DFT results

Q: What does r2SCAN give for lead zirconate titanate 50/50 in No. 99?
A: The dimensionless Fröhlich parameter α (electrons) is 3.32, the Fröhlich polaron binding energy for electrons is 187.1 meV, the Fröhlich α_h is 2.13, the large hole polaron binding energy is 118.5 meV, the effective mass of the large hole polaron is 0.924 m_0 and the ε_∞ (polaron model input) is 5.78.

Task: estimate the r²SCAN+rVV10 result for Ga2S2Te in No. 109.
Answer: dimensionless Fröhlich parameter α (electrons) 0.67, Fröhlich polaron binding energy for electrons 21.7 meV, Fröhlich polaron mass for electrons 0.453 m_0, mean LO-phonon energy E_LO 32 meV and zero-frequency permittivity ε(0) used in polaron modelling 8.6

Task: estimate the r²SCAN+rVV10 result for LaRbSe4 in No. 125.
Answer: dimensionless Fröhlich parameter α (electrons) 1.34, Fröhlich polaron binding energy for electrons 25.9 meV, Fröhlich polaron mass for electrons 0.642 m_0, Fröhlich α_h 1.55, large hole polaron binding energy 29.8 meV and effective mass of the large hole polaron 0.862 m_0

Q: What does r2SCAN give for O3SrZn2 in No. 71?
A: The dimensionless Fröhlich parameter α (electrons) is 1.67, the Fröhlich polaron binding energy for electrons is 96.5 meV, the Fröhlich polaron mass for electrons is 0.414 m_0, the Fröhlich α_h is 3.90, the large hole polaron binding energy is 231.8 meV and the mean LO-phonon energy E_LO is 57 meV.

Task: estimate the r2SCAN result for SrLaTa2O3N3 in Cm.
Answer: dimensionless Fröhlich parameter α (electrons) 1.34, Fröhlich polaron binding energy for electrons 98.1 meV, Fröhlich polaron mass for electrons 0.679 m_0, Fröhlich α_h 1.55, large hole polaron binding energy 114.8 meV and effective mass of the large hole polaron 0.936 m_0